Simulation summary

Q: What does rVV10 give for V4Se5S3 (Cm, monoclinic)?
A: The N(E) within ~0.4 eV of E_F is 0.641 states/eV per atom, the spin polarization around the Fermi energy is 17.71 %, the G_VRH is 18.74 GPa, the isotropic Young's modulus in the Voigt–Reuss–Hill (VRH) scheme is 48.04 GPa, the frequency of the highest optical mode at Γ in the computed cell is 365.4 cm^-1 and the maximum local spin moment is 0.828 μB.

Task: estimate the DFT (LDA) result for Mg2NH (R-3m, rhombohedral).
Answer: calculated VBM–CBM gap 0.9 eV

Task: estimate the DSH result for GaAlB2N4 (R3m, rhombohedral) ((0001) plane strained biaxially by -0.5%).
Answer: calculated VBM–CBM gap 4.8 eV

Task: estimate the DFT-PBEsol result for LuTl2InCl6 (R3, rhombohedral).
Answer: low-frequency dielectric constant 13

Task: estimate the r2SCAN+rVV10 result for Zr2V2CN3 (Pm, monoclinic).
Answer: calculated VBM–CBM gap 0.0 eV

Q: What does GAM give for K2NaOBr (P4/mmm)?
A: The elastic stiffness constant C33 is 55.27 GPa, the elastic stiffness constant C44 is 14.03 GPa, the ν (Hill average) is 0.224, the longitudinal sound velocity v_l (polycrystalline) is 4.161 km/s, the polycrystalline transverse sound velocity is 2.481 km/s and the Debye temperature from elastic wave velocities is 273.8 K.

Q: What does DFT-PBEsol give for GaSn3C3N (Pm, monoclinic) (remark: without LO-TO splitting)?
A: The highest optical phonon frequency at Γ is 688 cm^-1.

Q: What does DFT-PBEsol give for Ga3P2As (P3m1) (-1.5% biaxial strain in the (0001) plane)?
A: The strain energy E_s is 6.128 meV per atom and the half-trace of the in-plane stress tensor (compression negative) is -2.929 GPa.